| Formula | Space group | Method | Remark | Mixing energy relative to MgHg$_{3}$O$_{4}$ and MgHg$_{3}$S$_{4}$ in the P3m1 structure [meV atom⁻¹] |
|---|---|---|---|---|
| MgHg$_{3}$S$_{3}$O | P3m1 | PW91 | doubtful: it includes the strain energy of another functional's geometry | 9.271 |